Computed values

| Formula | Symmetry | System | Functional | Remark | Result |
|---|---|---|---|---|---|
| a-HfO2-coated a-In2O3 | - | O atom (bonded to 2 In at 2.06 to 2.32 Å and 1 Hf at 2.21 Å; 2.3 Å from the defect's centre; 1.2 Å into the amorphous In2O3 from the interface) at an O vacancy with 2 N in place of 2 O beside it (charge +2; 0.6 Å into the amorphous In2O3 from the interface) in a stack | HSE06 ΔSCF | atoms' shifts narrowly missed their lab check; one small model of the interface; includes a wider rearrangement of the stack | core-level O 1s binding-energy shift (relative to the mean line inside the amorphous In2O3 without the defect) 0.37 eV |
| gas-phase dissociative ionization e⁻ + VCpF → VCp⁺ + F + 2 e⁻ | - | - | ωB97M-V//ωB97X-D3(BJ) | not checked against measurements | thermochemical threshold energy at 0 K 12.23 eV |
| Hf0.25Zr0.75O2:Si (Pca2₁, Si on 6.25% of cation sites) | - | stress-free, one quasi-random Zr23Hf7Si2O64 cell, single domain, axis 1 the long one and 3 along the polarization as counted from fluorite | HSE06 | not checked against measurements; the polar phase is strongly distorted; a more distorted form of the stress-free polar phase is lower | elastic constant C44 80 GPa; elastic constant C55 26 GPa; elastic constant C66 87 GPa |
| RuAl | Pm-3m | randomly placed Al vacancies, 6.1 per 100 lattice sites, or 12% of the Al sites, begun with parallel moments, atoms at rest, averaged over directions | r2SCAN + Kubo-Greenwood on PBEsol geometries | this functional tends to overestimate metals' moments; relaxed without spin | residual resistivity of one spin channel alone (spin parallel to the starting moments) 82 μΩ cm; residual resistivity of one spin channel alone (spin antiparallel to the starting moments) 92 μΩ cm |
| otherwise H-covered Si(110) | - | loss peak (mostly the Si-H stretch of SiH bonded to Ge and two Si) in the infrared difference spectrum (after less before, reacting groups only, field normal to the surface, 20 cm-1 line width) of the step SiH3CH3(g) → SiH2CH3* + H* (at two bonded surface atoms (bare Ge and bare Ge)), 1.3 nm² cell | r2SCAN+rVV10 | not checked against measurements; the product may have lower forms | infrared intensity lost (per cell, as that of one line of the same height) 9.8 km/mol |
| AlAs(110) surface without adsorbates | - | reaction AsH2C(CH3)3(g) → AsH2* + C(CH3)3* (dissociative adsorption; AsH2 goes to the As atom and C(CH3)3 to the Al atom) at two bonded surface atoms (bare Al and bare As), 1.36 nm² cell | ωB97M-V//r2SCAN+rVV10 | not checked against measurements | adsorption energy before reaction (negative if bound) -1.21 eV; reaction energy (from the separated reactants to the product) -0.99 eV |
| cubic Mo3Si | Pm-3n | diffusion of interstitial Ag | r2SCAN | not checked against measurements | migration barrier (in all three dimensions) 1.13 eV; solution energy at the highest saddle (against bulk Ag) 9.38 eV; energy of the true interstitial above the lowest form, where it takes a host atom's site 0.01 eV; migration barrier as a true interstitial, never resting on a host atom's site 1.25 eV |
| single H-for-Si substitution 5.0 Å under the mixed Si–Ti termination of TiSi(210) | - | axes b < c < a, H sits at the side of the vacancy, whose formation is included | rev-vdW-DF2 | - | height of H above the clean surface's top atoms -4.73 Å; displacement of H from the lattice site 1.04 Å; distance from H to the nearest Ti 1.87 Å; Bader charge of H -0.60 e; largest displacement of a host atom 0.21 Å |
| parallel bilayer of MgBr2 midway between AbC AbC and AbC BcA stacking | - | sites lettered from the bottom, anions in capitals | LDA | not checked against measurements | energy relative to AbC AbC stacking 11.07 meV per unit cell; interlayer spacing between the facing atomic planes 3.260 Å |
| amorphous ternary oxide containing indium and gallium in a mole ratio of 3 to 1 | - | In atom (bonded to 6 O; 3.60 Å from the defect) at an O vacancy with one H 2.3 Å away (charge -1; as H on metal; the missing O was bonded to 4 In; the metals nearest to the vacant site are Ga at 1.6 Å, In at 2.2 Å, In at 2.3 Å, In at 2.6 Å and In at 3.7 Å) | r2SCAN | such values missed their lab check, which had only other elements; a learned potential made the glass; it may ionize in a larger cell; metals trap two of the electrons, and in HSE06 such forms are almost never as stable as charge +1 | quadrupole coupling C_Q of ¹¹⁵In 206 MHz; field-gradient asymmetry η 0.47 |
| excess Ni atom dissolved in fluorosilicate glass (SiOF) at 7% F | - | charge 0, mean over cells | PBEsol on r2SCAN geometries | not checked against measurements; the glass is a bond-switching model | barrier to migrate 10 Å from its lowest site 1.08 eV |
| V_O defect in the interface region of HfSiO4 on Si(001) | - | 2.7 Å into the amorphous HfSiO4 from interface 1, the upper (001) face of Si against HfSiO4, at a site bonded to 2 Hf + 1 Si, Fermi level at the VBM of Si, against O2 molecules | HSE06 | one site in one model; includes a wider rearrangement of the stack; not checked against measurements | formation energy (charge +1) 5.95 eV |
| cubic Rh | Fm-3m | interstitial carbon paired with off-centre substitutional fluorine on the rhodium site, 108-site supercell | PBEsol on rescaled r2SCAN geometries | not checked against measurements; may include binding to the vacancy beside F; only an order of magnitude, with no vibrational entropy | log10 of the equilibrium pairing constant (the pairs' concentration over the product of the lone atoms', all per host atom, in dilute solution at 100 °C) 6.2; log10 of the equilibrium pairing constant (the pairs' concentration over the product of the lone atoms', all per host atom, in dilute solution at 400 °C) 3.7 |
| reaction Si2Cl6* → 2 SiCl3* on Ni/Si-terminated NiSi(111) precovered with 1.9 (EtCp) per nm² | - | 1.54 nm² cell | r2SCAN+rVV10//rev-vdW-DF2 | the same calculation in rev-vdW-DF2 missed its lab check on clean surfaces' barriers; a lower path, on which other bonds change too, may exist; no saddle, and the path may rise further | energy of the proposed path's top above the adsorbed reactant 1.64 eV; energy of the proposed path's top relative to the gas-phase reactant 1.02 eV |
| cubic BAs | F-43m | interstitial Mo, neutral, 1e20 defects/cm³, 300 K, relaxation-time approximation | HSE06 (partly with r2SCAN force constants) + T-matrix and Boltzmann transport | the same calculation in r2SCAN missed its lab check; from a small supercell, whose images affect the defect strongly | phonon frequency (below which 50% of the heat is carried) 1.3 THz; phonon mean free path (below which 50% of the heat is carried) 1700 nm |
| H/3C-SiC(001)-2×1 | - | reaction CH4(g) + H* → CH3* + H2(g) (exchange with a surface group; the two bonds swap partners) at a surface Si atom, 1.52 nm² cell | transition-state theory on ωB97M-V//r2SCAN+rVV10 | not checked against measurements | log10 of the rate of crossing the barrier in s⁻¹ (from the gas at 1 Torr, per free site, 1100 °C) -9.0; log10 of the rate of crossing the barrier in s⁻¹ (from the gas at 1 Torr, per free site, 1350 °C) -7.0; log10 of the rate of crossing the barrier in s⁻¹ (from the gas at 1 Torr, per free site, 1600 °C) -5.5 |